First-principles data

DFT (LDA) gives Ni7Al2Pb2 in P-6m2 (cell parameters taken from Ni7Al2Ge2) a density of states within about 0.4 eV of the Fermi level of 0.494 states/eV per atom.
DFT-PBEsol predicts that Ta2Zr4CN5 in P3m1 (cell parameters taken from Ta2Mo4CN5) has a density of states within about 0.4 eV of the Fermi level of 0.436 states/eV per atom.
r2SCAN+D3(BJ) gives Nb4VSe8 in P6_3/mmc (at p = 2 GPa) a density of states within about 0.4 eV of the Fermi level of 0.342 states/eV per atom, a spin polarisation near the Fermi level of 15.47 % and a largest spin moment on one atom of 1.842 μB.
Experimentally, RhMn (tetragonal CuAu (L1_0) type, P4/mmm) has an ordered moment of 2.3 μB (for Mn, 77 K, neutron diffraction). DFT-PBE predicts that B2 RhMn (remark: not the ground state) has a density of states within about 0.4 eV of the Fermi level of 1.146 states/eV per atom and a largest spin moment on one atom of 3.547 μB.